{"compound": "MnS (manganese sulfide)", "space_group": "P6₃/mmc", "system": "with the lattice vectors of MnSe", "measured": "unstrained MnS (α, Fm-3m): ordered moment 5 μB (for Mn, low temperature, neutron diffraction)", "method": "PW91", "density of electronic states g(E) within roughly 0.2 eV on either side of the Fermi level [states/eV per atom]": 0.577, "average v_F [10⁵ m/s]": 3.823, "spin polarization P close to the Fermi level [%]": 37.47, "largest on-site spin moment [μ_B]": 4.437}
{"compound": "α-iron", "measured": "bulk modulus 170 GPa (α)", "method": "DFT (PBE)", "remark": "doubtful", "B_0 [GPa]": 190}
{"compound": "SnSe", "system": "sheet, +0.75% biaxial strain in its plane", "method": "MACE-MPA-0 (machine-learned potential)", "minimum optical phonon frequency ω_min at the Γ point (imaginary modes negative) [cm-1]": 42.83}
{"compound": "Hf3Si2", "space_group": "P4/mbm", "method": "DFT-LDA", "E_form [eV atom⁻¹]": -0.9}